First-principles data

Q: What does DFT-HSE06 give for the (110) surface of Mn2Au3Al in P4mm (4.8 Å film)?
A: The calculated band gap is 0.00 eV.

Q: What does DFT-PBEsol give for a neutral Cs vacancy in CsKS in P4/nmm (24-atom cell, from the pure elements)?
A: The defect formation energy is 2.80 eV.

Task: estimate the PET-OMAD-S (machine-learned potential) result for a (1 0 0)-oriented surface of InPd2Y2 in P4/mbm (3.8 Å film).
Answer: surface energy 1.30 J/m2

Task: estimate the r²SCAN+SOC result for the (11-20) surface of BaPdAs in P-6m2 (10.8 Å film).
Answer: work function 3.31 eV

Q: What does SevenNet-0 (machine-learned potential) give for CaGaBSnO6 in R3 (remark: doubtful: the cell and its end members may not have kept one structure)?
A: The energy of mixing from CaB2SnO6 and CaGa2SnO6 in the R-3 structure is 107.8 meV/atom.

Q: What does SevenNet-l3i5 (machine-learned potential) give for a Li-for-Mg substitution (Li_Mg) (site 3 of 3) in Y3Mg5 in Cmmm (1 in 20)?
A: The substitution energy is 0.45 eV.

Task: estimate the DFT-PBEsol result for a (11-20)-oriented surface of MoTi3C4 in R-3m (4.6 Å film).
Answer: density of states within about 0.2 eV of the Fermi level 0.515 states/eV per atom

Q: What does DFT-HSE06 give for B substituting for N (site 2 of 3) in Ti2W3N5 in P-6m2 (1 in 20)?
A: The substitution energy is 1.51 eV.